With SOGGA, we obtain for Sn_V (8-fold site) in rhombohedral Mn4 Si1 V3 in R3̄m, #166 (1 of 12 replaced) (remark: doubtful: it includes the strain energy of another functional's geometry) a substitution energy of 1.27 eV.

With DFT-PBEsol, we obtain for Pb_Ag in rhombohedral Ag2 Al4 Ga1 in R3̄m, #166 (1 of 8 replaced) a substitution energy of 1.47 eV.